Calculated properties

formula, symmetry, system, method, remark, result
HfO2 on InGaZnO4 (both amorphous), -, O atom (bonded to 2 Zn at 1.87 to 1.92 Å and 1 In at 2.03 Å; 2.5 Å from the defect's centre; 0.4 Å into the amorphous InGaZnO4 from the interface) at an O vacancy (charge +2; 2.4 Å into the amorphous InGaZnO4 from the interface) in a stack, PBEsol ΔSCF on HSE06 geometries, atoms' shifts narrowly missed their lab check; one small model of the interface; includes a wider rearrangement of the stack; atoms move off their sites, "O 1s binding energy shift relative to the average inside the defect-free amorphous InGaZnO4 -0.07 eV; initial-state component of the O 1s binding-energy shift, referenced to the average peak position inside the pristine a-InGaZnO4 -0.05 eV; O 1s final-state shift, referenced to the mean peak position in the interior of the pristine amorphous InGaZnO4 -0.02 eV"
4H-SiC, P63mc, "Al on Si's site next to As on Si's site, 4H polytype, charge 0, on the Si site with 4 C at 1.89 to 1.90 Å and the Si site with 4 C at 1.88 to 1.89 Å, atom: Al with 4 C at 1.97 to 1.99 Å, part of the defect", r²SCAN, -, ground-state partial charge on aluminum from Bader analysis 2.30 e
an O vacancy near the interface of SiO2 on 4H-SiC(1-100), -, "0.4 Å into the amorphous SiO2 from interface 1, at a site bonded to 2 Si, Fermi level at the VBM of 4H-SiC, against O2 molecules", HSE06, one site in one model; not checked against measurements, defect formation energy E_f for q = +2 4.53 eV; defect formation energy E_f for q = +1 5.18 eV; defect formation energy E_f for q = 0 5.29 eV
the reaction Rh(CH2CHCH2)(CO)2* → Rh(CO)2* + CH2CHCH2* on Rh(111) precovered with 2.0 CH2CHCH2 per nm², -, 1.01 nm² cell, RPBE//rev-vdW-DF2, "the layer rearranges into a higher form than its reference, and a lower one may exist; DFT didn't follow the whole path", "transition-state energy relative to the adsorbed reactant 1.64 eV; saddle-point energy with respect to the gaseous reactant 0.42 eV; change in transition-state energy from the clean surface, with both energies relative to the gas 1.11 eV"
beta-gallium oxide, "C2/m, monoclinic", "germanium substitutional on gallium neighboring a calcium substitutional on gallium, charge +1, spin 1/2, on the Ga site with 4 O at a mean 1.84 Å and the Ga site with 6 O at a mean 2.00 Å, about C1 symmetry, nucleus: Ca with 6 O at 2.18 to 2.31 Å, part of the defect, 2.31 Å from the atom with the most spin", PBEsol on HSE06 geometries, the isotropic part lacks core polarization, A_iso(⁴³Ca) 1.68 MHz; anisotropic ⁴³Ca hyperfine constant b (A∥ = a + 2b) -0.12 MHz
gaseous Zr(OH)3, -, name: trihydroxozirconium, binary-encounter-Bethe (BEB) theory on G0W0 levels//ωB97X-D3(BJ), not checked against measurements, electron-impact TICS at 50 eV 10.7 Å²; electron-impact TICS at 70 eV 11.5 Å²; electron-impact TICS at 100 eV 11.5 Å²; electron-impact TICS at 200 eV 9.50 Å²; electron-impact TICS at 500 eV 5.79 Å²; electron-impact TICS at 1000 eV 3.56 Å²
α-quartz silica, "P3221, trigonal", "copper interstitial neighboring a gallium substitutional on silicon, charge -1, spin 1/2, about C1 symmetry, nucleus: O with 2 Si at 1.60 to 1.64 Å, 3.24 Å from the atom with the most spin", PBEsol on HSE06 geometries, this charge is never the stable one, a_iso(¹⁷O) -23.2 MHz; anisotropic ¹⁷O hyperfine coupling constant b (A∥ = a + 2b) -4.44 MHz; ¹⁷O quadrupolar coupling constant C_Q -4.96 MHz; ∫(ρ↑ − ρ↓) dV over the atom's Voronoi cell 0.034 electrons
single F-for-O substitution in an amorphous oxide with cation composition In:Ga:Zn = 4:2:3, -, "original O-site coordination: Ga, Zn and In at 1.80, 1.89 and 2.14 Å, respectively", DD-PBE0, a learned potential made the glass; not checked against measurements; one site in one model, "Fermi level, counted upwards from the conduction band minimum, at which the ion takes two electrons and parts into a neutral O vacancy and a distant ion (charge +1) 0.21 eV"
corundum (alumina), -, "lanthanum substitutional on aluminum neighboring a hafnium substitutional on aluminum, charge 0, spin 1/2, about C3 symmetry, nucleus: O with 3 Al at 1.84 to 1.98 Å and 1 Hf at 2.06 Å, 2.06 Å from the atom with the most spin, mean of 3 alike", HSE06, -, ¹⁷O principal hyperfine coupling constant (smallest in magnitude) 3.52 MHz; ¹⁷O A-tensor eigenvalue of intermediate magnitude 3.82 MHz; ¹⁷O A-tensor eigenvalue of largest magnitude -3.94 MHz; core-polarization contribution to the ¹⁷O isotropic hyperfine coupling constant 1.24 MHz
reaction of WO(OH)2Cl2 with H2O to form WO(OH)3Cl and HCl in the gas phase, -, -, transition-state theory with Eckart tunneling on CCSD(T)//ωB97X-D3(BJ), "the same calculation in ωB97M-V missed its lab check on rates; its basis overbinds saddles with such heavy atoms, so the barrier is probably too low", "log10 k at 100 °C (high-pressure limit, k in cm³ molecule⁻¹ s⁻¹) -14.9; log10 k at 200 °C (high-pressure limit, k in cm³ molecule⁻¹ s⁻¹) -14.6; log10 k at 300 °C (high-pressure limit, k in cm³ molecule⁻¹ s⁻¹) -14.4; log10 k at 400 °C (high-pressure limit, k in cm³ molecule⁻¹ s⁻¹) -14.3"
Ni interstitial in a-Nb2O5, -, "charge state q = +3, electron chemical potential at midgap, average over the cells' most stable sites", DD-PBE0 on r²SCAN geometries, not checked against measurements; a learned potential made the glass, solution energy relative to a free Ni atom -5.08 eV
reactant complex of the gas-phase ligand exchange Co(acac)2 + BCl3 → Co(acac)Cl + BCl2OC(CH3)(CHC(CH3)(O)), -, quartet; acac: acetylacetonate, ωB97M-V//ωB97X-D3(BJ), not checked against measurements, ΔH(298 K) relative to separated reactants -28.4 kJ mol⁻¹
substitutional N on the O site in amorphous Ga-Zn-O (Ga:Zn = 1:1), -, "for E_F at the conduction band minimum and ½N2 and ½O2 reservoirs, at the oxygen site formerly bound to gallium at 1.85, 1.86 and 1.87 Å", r²SCAN, "a learned potential made the glass; not checked against measurements, and a related check on crystals missed; a single hole may be bound too weakly; one site in one model", E^f (q = 0) 4.69 eV
"W(NtBu)2(NMe2)2 adsorbed on fluorinated bixbyite In2O3(111), with 3.4 bridging F per nm²", -, "coverage 0.56 per nm², intact", ωB97M-V//r²SCAN+rVV10, not checked against measurements; a bond of the surface opens, adsorption energy (negative if bound) -2.59 eV
amorphous InGaZnO4 with 6.9 OH/nm², -, "band of the antisymmetric Al-C stretch of CH3 bonded to Al (mixed with the skeletal bend at Al bonded to two C and two O; one mode per cell) at the reacting site after the step O-H* + AlMe3 → O-AlMe2* + CH4, cell area 1.2 nm²", rev-vdW-DF2, "one small patch, and a learned potential made the glass; the product may have lower forms", average bond length for the stretching mode 1.978 angstrom
otherwise H-saturated Si(001)(2×1) containing SB steps without rebonding, -, "reaction BH2* + H* → BH* + H2(g) (elimination from an adsorbed fragment; the group's H leaves with the other site's H) at two neighbouring atoms of a step's edge (Si-BH2 and Si-H), 4.73 nm² surface cell", rev-vdW-DF2//r²SCAN+rVV10, not checked against measurements; other bonds change too; the path's product lies well above the lowest, "reaction energy with products at infinite separation 2.37 eV; reaction energy to the adsorbed products, before desorption 2.31 eV; energy of desorption of the gaseous product 0.06 eV"